Calculated properties

DFT-r2SCAN gives a bismuth atom occupying a manganese lattice site (BiMn) in MnCuTlSe₂ in I4̄m2, no. 119 (substituted fraction x = 1/5) (remark: not the ground state) an energy of substitution of 2.5 eV.
DFT-HSE06 gives In₃Ca in P6₃/mmc, no. 194 an average DOS within approximately ±0.4 eV of the Fermi level of 0.449 states/eV per atom.
DFT-HSE06 predicts that a gallium atom occupying a silicon lattice site (GaSi) (site 3 of 3) in Ta₃Ti₃Si₄ in C2, no. 5 (substituted fraction x = 1/12) has an average DOS within approximately ±0.4 eV of the Fermi level of 0.285 states/eV per atom.
BLYP predicts that In₂Ag₂Au₇ in C2/m, no. 12 has an average DOS within approximately ±0.4 eV of the Fermi level of 0.283 states/eV per atom.
r2SCAN+rVV10 gives a manganese atom occupying a copper lattice site (MnCu) in tetra-auricupride (CuAu) (substituted fraction x = 1/16) an average DOS within approximately ±0.4 eV of the Fermi level of 0.282 states/eV per atom, a spin polarisation in the vicinity of the Fermi level of -6.14 %, a total magnetization of the cell of 4.562 Bohr magnetons and a max. atomic spin moment m_s of 4.249 Bohr magnetons.
PBEsol+D3(BJ) gives BiAgF₄ in P4/mmm, no. 123 a V/N of 15 Å^3/atom.
optPBE-vdW gives Hg₄CdS₄Se in Imm2, no. 44 a V/N of 28 Å^3/atom.
DFT-PBEsol predicts that the (110) PbSbO₂I surface in P2₁/m, no. 11 (film thickness 11.0 Å) has a surface energy of 0.4 J m-2.
HSE06+D3(BJ) gives Sn₄GeS₄Se₆ in Cm, no. 8 a calculated bandgap of 1.1 eV.
r2SCAN+rVV10 predicts that a vanadium atom occupying a tungsten lattice site in W₂BaO₆ in C2/m, no. 12 (substituted fraction x = 1/8) has a calculated max. energy gap near E_F of 1.686 eV and a calculated highest occupied to lowest unoccupied eigenvalue gap of 0.268 eV.
DFT-PBEsol predicts that the (001) UAs surface in Fm3̄m, no. 225 (film thickness 8.5 Å) has a WF of 3.5 eV.
r2SCAN+SOC gives a neutral Ta-on-Pt antisite (site 4 of 4) in Ta2Pt9In in P4/mmm (24-atom cell, from the pure elements) (remark: doubtful: it includes the strain energy of another functional's geometry) a defect formation enthalpy ΔH_f of 0.5 eV.
DFT-PBEsol predicts that the (100) ordered Sn₀.₈Ge₀.₂Te surface in I4, no. 79 (film thickness 14.7 Å) has a surface energy of 0.3 J m-2.
mBEEF predicts that Mo6SnSe8 in R-3 has an average DOS within approximately ±0.4 eV of the Fermi level of 0.449 states/eV per atom.
DFT-HSE06 predicts that PdPt₆Mg in Fm3̄m, no. 225 has an average DOS within approximately ±0.4 eV of the Fermi level of 0.734 states/eV per atom.
PET-OMat-S (machine-learned potential) predicts that V4Cr5 in I4/mmm has a K_0 of 208 GPa.
PET-OMat-S (machine-learned potential) gives Zn₂Ti₂InSc₃N₂ in Fmmm, no. 69 a θ_D from the mean sound velocity of 455.7 K.
DFT-r2SCAN gives neutral arsenic on the indium site (AsIn) in GaIn₂BAs₄ in Pmm2, no. 25 (cell size N_atoms = 32) an average outward movement of the atoms coordinating the defect site of -0.016 angstrom and a largest atomic shift in the host crystal of 0.092 angstrom.
DFT-PBEsol gives an antimony atom occupying a tin lattice site (SbSn) (site 2 of 2) in ordered Sn₀.₇₅Ge₀.₂₅O₂ in C222, no. 21 (substituted fraction x = 1/9) a calculated max. energy gap near E_F of 1.060 eV and a calculated highest occupied to lowest unoccupied eigenvalue gap of 0.000 eV.
DFT-PBEsol gives the (100) MoTa₄C₄ surface in I4/m, no. 87 (film thickness 3.5 Å) a surface energy of 3.2 J m-2.
DFT-PBEsol predicts that a neutral cobalt monovacancy (VCo) (next to 4 Fe, 2 Ni and 6 Pt) in Ni₄Pt₃Co₂Fe₃ in Pm, no. 6 (cell size N_atoms = 24) has an average outward movement of the atoms coordinating the defect site of -0.009 angstrom and a largest atomic shift in the host crystal of 0.065 angstrom.
DFT-HSE06 predicts that AlGa₅Mn₆ in Cmmm, no. 65 has a calculated bandgap of 0.0 eV.
Experimentally, undoped LiF (Fm-3m) has a band gap of 13.6 eV (direct, at zone centre). PBEsol+D3(BJ) gives a neutral Li vacancy in LiF in Fm-3m (32-atom cell) a calculated max. energy gap near E_F of 9.253 eV and a calculated highest occupied to lowest unoccupied eigenvalue gap of 0.000 eV.
DFT (LDA) predicts that a nanosheet of TiHf₃S₅Se₃ in Cm, no. 8 (1 layer thick) (remark: doubtful: it includes the strain energy of another functional's geometry) has a formation enthalpy of -1.4 eV/atom.
evGW0@r2SCAN predicts that an antimony atom occupying a sulfur lattice site (SbS) (5-fold site) in SnSrS₃ in Cmcm, no. 63 (substituted fraction x = 1/18) has a calculated max. energy gap near E_F of 0.770 eV and a calculated highest occupied to lowest unoccupied eigenvalue gap of 0.770 eV.
DFT-r2SCAN predicts that the (010) Sc₆SiSe₃S₂ surface in C2/m, no. 12 (film thickness 16.8 Å) has a WF of 2.8 eV.
EAM (force field) gives Ni₇Fe₅ in C2/m, no. 12 a K_0 of 146 GPa.
DFT-r2SCAN gives a neutral titanium monovacancy (VTi) (next to 6 Ti and 8 W) in WTi in Pmmn, no. 59 (cell size N_atoms = 32) an average DOS within approximately ±0.4 eV of the Fermi level of 1.127 states/eV per atom.
DFT-HSE06 gives a neutral O interstitial in Ca6Pt5Au in Immm (24-atom cell) an average DOS within approximately ±0.4 eV of the Fermi level of 0.201 states/eV per atom.
DFT-PBEsol predicts that a zinc atom occupying a titanium lattice site (ZnTi) in karrooite (Ti₂MgO₅) (substituted fraction x = 1/12) has an energy of substitution of 9.2 eV.
DFT-r2SCAN gives Ti3Co4Zn in R-3m an average DOS within approximately ±0.4 eV of the Fermi level of 0.410 states/eV per atom, a spin polarisation in the vicinity of the Fermi level of 59.29 % and a max. atomic spin moment m_s of 1.136 Bohr magnetons.
DFT-r2SCAN gives the (112̄0) FeCuSb surface in R3m, no. 160 (film thickness 4.1 Å) an average DOS within approximately ±0.2 eV of the Fermi level of 0.375 states/eV per atom, a spin polarisation in the vicinity of the Fermi level of -7.25 % and a max. atomic spin moment m_s of 3.250 Bohr magnetons.